r²SCAN, harmonic gives Li2Mg3Si2 [R3m, rhombohedral] (element: Li) a lowest Γ-point optical phonon frequency (r2SCAN, negative if imaginary) of 136 cm⁻¹, a highest q = 0 phonon frequency from the analytic part of the r2SCAN dynamical matrix of 400 cm⁻¹, a softest cell-doubling zone-boundary phonon in r2SCAN (imaginary frequencies given as negative) of 83 cm⁻¹, a r2SCAN most negative phonon frequency (0 if no imaginary modes) of 0 cm⁻¹, a max. phonon freq. (r2SCAN) of 422 cm⁻¹ and a phonon DOS centroid (r2SCAN) of 245 cm⁻¹. r²SCAN, harmonic predicts that CuTe2Y [P2/m, monoclinic] has a lowest Γ-point optical phonon frequency (r2SCAN, negative if imaginary) of 55 cm⁻¹, a highest q = 0 phonon frequency from the analytic part of the r2SCAN dynamical matrix of 182 cm⁻¹, a softest cell-doubling zone-boundary phonon in r2SCAN (imaginary frequencies given as negative) of 12 cm⁻¹, a r2SCAN most negative phonon frequency (0 if no imaginary modes) of 0 cm⁻¹, a max. phonon freq. (r2SCAN) of 202 cm⁻¹ and a phonon DOS centroid (r2SCAN) of 112 cm⁻¹. r²SCAN, harmonic gives Ca3OZn [Imma, orthorhombic] a lowest Γ-point optical phonon frequency (r2SCAN, negative if imaginary) of 0 cm⁻¹, a highest q = 0 phonon frequency from the analytic part of the r2SCAN dynamical matrix of 341 cm⁻¹, a softest cell-doubling zone-boundary phonon in r2SCAN (imaginary frequencies given as negative) of 23 cm⁻¹, a r2SCAN most negative phonon frequency (0 if no imaginary modes) of 0 cm⁻¹, a max. phonon freq. (r2SCAN) of 341 cm⁻¹ and a phonon DOS centroid (r2SCAN) of 176 cm⁻¹. r²SCAN, harmonic predicts that Al16Co3Sc4 [P4/mmm, tetragonal] has a lowest Γ-point optical phonon frequency (r2SCAN, negative if imaginary) of 92 cm⁻¹, a highest q = 0 phonon frequency from the analytic part of the r2SCAN dynamical matrix of 388 cm⁻¹, a softest cell-doubling zone-boundary phonon in r2SCAN (imaginary frequencies given as negative) of -46 cm⁻¹, a r2SCAN most negative phonon frequency (0 if no imaginary modes) of -46 cm⁻¹ and a max. phonon freq. (r2SCAN) of 388 cm⁻¹. r²SCAN, harmonic predicts that CuLaOSe [P4/nmm, tetragonal] (element: Cu) has a lowest Γ-point optical phonon frequency (r2SCAN, negative if imaginary) of 42 cm⁻¹, a highest q = 0 phonon frequency from the analytic part of the r2SCAN dynamical matrix of 442 cm⁻¹, a softest cell-doubling zone-boundary phonon in r2SCAN (imaginary frequencies given as negative) of 20 cm⁻¹, a r2SCAN most negative phonon frequency (0 if no imaginary modes) of 0 cm⁻¹, a max. phonon freq. (r2SCAN) of 541 cm⁻¹ and a phonon DOS centroid (r2SCAN) of 183 cm⁻¹. r²SCAN, harmonic gives Cu2S2SiTe2Zn [Fmm2, orthorhombic] a lowest Γ-point optical phonon frequency (r2SCAN, negative if imaginary) of 60 cm⁻¹, a highest q = 0 phonon frequency from the analytic part of the r2SCAN dynamical matrix of 420 cm⁻¹, a softest cell-doubling zone-boundary phonon in r2SCAN (imaginary frequencies given as negative) of 39 cm⁻¹, a r2SCAN most negative phonon frequency (0 if no imaginary modes) of 0 cm⁻¹, a max. phonon freq. (r2SCAN) of 444 cm⁻¹ and a phonon DOS centroid (r2SCAN) of 183 cm⁻¹. r²SCAN, harmonic predicts that MgHg2Se3 [Imm2] has a lowest Γ-point optical phonon frequency (r2SCAN, negative if imaginary) of 22 cm⁻¹, a highest q = 0 phonon frequency from the analytic part of the r2SCAN dynamical matrix of 280 cm⁻¹, a softest cell-doubling zone-boundary phonon in r2SCAN (imaginary frequencies given as negative) of 19 cm⁻¹ and a max. phonon freq. (r2SCAN) of 292 cm⁻¹. r²SCAN, harmonic gives La2O9SiTi2 [C2/m, monoclinic] a lowest Γ-point optical phonon frequency (r2SCAN, negative if imaginary) of 24 cm⁻¹, a highest q = 0 phonon frequency from the analytic part of the r2SCAN dynamical matrix of 1041 cm⁻¹, a softest cell-doubling zone-boundary phonon in r2SCAN (imaginary frequencies given as negative) of 37 cm⁻¹ and a max. phonon freq. (r2SCAN) of 1090 cm⁻¹. r²SCAN, harmonic predicts that Ag3O4Sb [P41, tetragonal] (element: Ag) has a lowest Γ-point optical phonon frequency (r2SCAN, negative if imaginary) of 11 cm⁻¹, a highest q = 0 phonon frequency from the analytic part of the r2SCAN dynamical matrix of 630 cm⁻¹, a softest cell-doubling zone-boundary phonon in r2SCAN (imaginary frequencies given as negative) of 12 cm⁻¹, a r2SCAN most negative phonon frequency (0 if no imaginary modes) of 0 cm⁻¹, a max. phonon freq. (r2SCAN) of 634 cm⁻¹ and a phonon DOS centroid (r2SCAN) of 266 cm⁻¹. r²SCAN, harmonic predicts that Sn2Ta [Fddd, orthorhombic] has a lowest Γ-point optical phonon frequency (r2SCAN, negative if imaginary) of 51 cm⁻¹, a highest q = 0 phonon frequency from the analytic part of the r2SCAN dynamical matrix of 208 cm⁻¹, a softest cell-doubling zone-boundary phonon in r2SCAN (imaginary frequencies given as negative) of 34 cm⁻¹, a r2SCAN most negative phonon frequency (0 if no imaginary modes) of 0 cm⁻¹, a max. phonon freq. (r2SCAN) of 208 cm⁻¹ and a phonon DOS centroid (r2SCAN) of 118 cm⁻¹. r²SCAN, harmonic predicts that Cd2Dy [P6/mmm, hexagonal] has a lowest Γ-point optical phonon frequency (r2SCAN, negative if imaginary) of 71 cm⁻¹, a highest q = 0 phonon frequency from the analytic part of the r2SCAN dynamical matrix of 156 cm⁻¹, a softest cell-doubling zone-boundary phonon in r2SCAN (imaginary frequencies given as negative) of 33 cm⁻¹, a r2SCAN most negative phonon frequency (0 if no imaginary modes) of -9 cm⁻¹ and a max. phonon freq. (r2SCAN) of 163 cm⁻¹. r²SCAN, harmonic predicts that K2Pb2Ge2O7 [P-3] has a lowest Γ-point optical phonon frequency (r2SCAN, negative if imaginary) of 45 cm⁻¹, a highest q = 0 phonon frequency from the analytic part of the r2SCAN dynamical matrix of 885 cm⁻¹, a softest cell-doubling zone-boundary phonon in r2SCAN (imaginary frequencies given as negative) of 10 cm⁻¹, a r2SCAN most negative phonon frequency (0 if no imaginary modes) of 0 cm⁻¹, a max. phonon freq. (r2SCAN) of 902 cm⁻¹ and a phonon DOS centroid (r2SCAN) of 300 cm⁻¹. r²SCAN, harmonic predicts that Ba3F2In2O5 [I4/mmm, tetragonal] has a lowest Γ-point optical phonon frequency (r2SCAN, negative if imaginary) of 51 cm⁻¹, a highest q = 0 phonon frequency from the analytic part of the r2SCAN dynamical matrix of 684 cm⁻¹, a softest cell-doubling zone-boundary phonon in r2SCAN (imaginary frequencies given as negative) of -53 cm⁻¹, a r2SCAN most negative phonon frequency (0 if no imaginary modes) of -53 cm⁻¹ and a max. phonon freq. (r2SCAN) of 705 cm⁻¹. r²SCAN, harmonic gives AgO2Sm [R-3m, rhombohedral] a lowest Γ-point optical phonon frequency (r2SCAN, negative if imaginary) of 81 cm⁻¹, a highest q = 0 phonon frequency from the analytic part of the r2SCAN dynamical matrix of 600 cm⁻¹, a softest cell-doubling zone-boundary phonon in r2SCAN (imaginary frequencies given as negative) of 13 cm⁻¹, a r2SCAN most negative phonon frequency (0 if no imaginary modes) of 0 cm⁻¹, a max. phonon freq. (r2SCAN) of 642 cm⁻¹ and a phonon DOS centroid (r2SCAN) of 261 cm⁻¹. r²SCAN, harmonic gives B4La2Rh4Ru [Fmmm, orthorhombic] a lowest Γ-point optical phonon frequency (r2SCAN, negative if imaginary) of 101 cm⁻¹, a highest q = 0 phonon frequency from the analytic part of the r2SCAN dynamical matrix of 690 cm⁻¹, a softest cell-doubling zone-boundary phonon in r2SCAN (imaginary frequencies given as negative) of 60 cm⁻¹, a r2SCAN most negative phonon frequency (0 if no imaginary modes) of 0 cm⁻¹, a max. phonon freq. (r2SCAN) of 690 cm⁻¹ and a phonon DOS centroid (r2SCAN) of 280 cm⁻¹. r²SCAN, harmonic predicts that As3Ca2Pd4 [I-4m2, tetragonal] has a lowest Γ-point optical phonon frequency (r2SCAN, negative if imaginary) of 50 cm⁻¹, a highest q = 0 phonon frequency from the analytic part of the r2SCAN dynamical matrix of 277 cm⁻¹, a softest cell-doubling zone-boundary phonon in r2SCAN (imaginary frequencies given as negative) of 25 cm⁻¹, a r2SCAN most negative phonon frequency (0 if no imaginary modes) of 0 cm⁻¹, a max. phonon freq. (r2SCAN) of 277 cm⁻¹ and a phonon DOS centroid (r2SCAN) of 142 cm⁻¹. r²SCAN, harmonic predicts that Ga2O5Zr [Pnma, orthorhombic] has a lowest Γ-point optical phonon frequency (r2SCAN, negative if imaginary) of 30 cm⁻¹, a highest q = 0 phonon frequency from the analytic part of the r2SCAN dynamical matrix of 823 cm⁻¹, a softest cell-doubling zone-boundary phonon in r2SCAN (imaginary frequencies given as negative) of -23 cm⁻¹, a r2SCAN most negative phonon frequency (0 if no imaginary modes) of -23 cm⁻¹ and a max. phonon freq. (r2SCAN) of 824 cm⁻¹. r²SCAN+rVV10, harmonic gives CaMgSr [P4/nmm, tetragonal] a lowest Γ-point optical phonon frequency (r2SCAN, negative if imaginary) of 57 cm⁻¹, a highest q = 0 phonon frequency from the analytic part of the r2SCAN dynamical matrix of 192 cm⁻¹, a softest cell-doubling zone-boundary phonon in r2SCAN (imaginary frequencies given as negative) of 33 cm⁻¹, a r2SCAN most negative phonon frequency (0 if no imaginary modes) of 0 cm⁻¹, a max. phonon freq. (r2SCAN) of 192 cm⁻¹ and a phonon DOS centroid (r2SCAN) of 115 cm⁻¹. r²SCAN, harmonic predicts that AsAu3Sr2 [Imm2, orthorhombic] has a lowest Γ-point optical phonon frequency (r2SCAN, negative if imaginary) of 32 cm⁻¹, a highest q = 0 phonon frequency from the analytic part of the r2SCAN dynamical matrix of 177 cm⁻¹, a softest cell-doubling zone-boundary phonon in r2SCAN (imaginary frequencies given as negative) of 34 cm⁻¹, a r2SCAN most negative phonon frequency (0 if no imaginary modes) of 0 cm⁻¹, a max. phonon freq. (r2SCAN) of 188 cm⁻¹ and a phonon DOS centroid (r2SCAN) of 93 cm⁻¹. r²SCAN, harmonic gives AuOZr3 [Cmcm, orthorhombic] a lowest Γ-point optical phonon frequency (r2SCAN, negative if imaginary) of 70 cm⁻¹, a highest q = 0 phonon frequency from the analytic part of the r2SCAN dynamical matrix of 424 cm⁻¹, a softest cell-doubling zone-boundary phonon in r2SCAN (imaginary frequencies given as negative) of -19 cm⁻¹, a r2SCAN most negative phonon frequency (0 if no imaginary modes) of -19 cm⁻¹ and a max. phonon freq. (r2SCAN) of 424 cm⁻¹. r²SCAN, harmonic predicts that ordered Y2Se0.5S2.5 [C2/m, monoclinic] has a lowest Γ-point optical phonon frequency (r2SCAN, negative if imaginary) of 67 cm⁻¹, a highest q = 0 phonon frequency from the analytic part of the r2SCAN dynamical matrix of 330 cm⁻¹, a softest cell-doubling zone-boundary phonon in r2SCAN (imaginary frequencies given as negative) of 16 cm⁻¹, a r2SCAN most negative phonon frequency (0 if no imaginary modes) of 0 cm⁻¹, a max. phonon freq. (r2SCAN) of 375 cm⁻¹ and a phonon DOS centroid (r2SCAN) of 183 cm⁻¹. r²SCAN, harmonic predicts that O4PbZr [I41/a, tetragonal] has a lowest Γ-point optical phonon frequency (r2SCAN, negative if imaginary) of 14 cm⁻¹, a highest q = 0 phonon frequency from the analytic part of the r2SCAN dynamical matrix of 659 cm⁻¹, a softest cell-doubling zone-boundary phonon in r2SCAN (imaginary frequencies given as negative) of -47 cm⁻¹, a r2SCAN most negative phonon frequency (0 if no imaginary modes) of -47 cm⁻¹ and a max. phonon freq. (r2SCAN) of 682 cm⁻¹. r²SCAN, harmonic predicts that Al2Cu15La2 [R-3m, rhombohedral] has a lowest Γ-point optical phonon frequency (r2SCAN, negative if imaginary) of 49 cm⁻¹, a highest q = 0 phonon frequency from the analytic part of the r2SCAN dynamical matrix of 351 cm⁻¹, a softest cell-doubling zone-boundary phonon in r2SCAN (imaginary frequencies given as negative) of 44 cm⁻¹, a r2SCAN most negative phonon frequency (0 if no imaginary modes) of 0 cm⁻¹, a max. phonon freq. (r2SCAN) of 354 cm⁻¹ and a phonon DOS centroid (r2SCAN) of 155 cm⁻¹. r²SCAN, harmonic predicts that Rb3SSe2 [P-62m, hexagonal] has a lowest Γ-point optical phonon frequency (r2SCAN, negative if imaginary) of 49 cm⁻¹, a highest q = 0 phonon frequency from the analytic part of the r2SCAN dynamical matrix of 471 cm⁻¹, a softest cell-doubling zone-boundary phonon in r2SCAN (imaginary frequencies given as negative) of 31 cm⁻¹, a r2SCAN most negative phonon frequency (0 if no imaginary modes) of 0 cm⁻¹, a max. phonon freq. (r2SCAN) of 473 cm⁻¹ and a phonon DOS centroid (r2SCAN) of 101 cm⁻¹.